Calculated properties

| Crystal | Symmetry | Case | Method | Remark | Calculated minimum direct energy gap [eV] | experiment |
|---|---|---|---|---|---|---|
| α-MnTe | P63/mmc | -1.5% uniaxial strain along [0001] | PW91 | doubtful: the gap is so narrow that the bands may be crossed or inverted | 0.450 | unstrained MnTe (NiAs type, P63/mmc): smallest direct gap 1.3 eV (approximate) |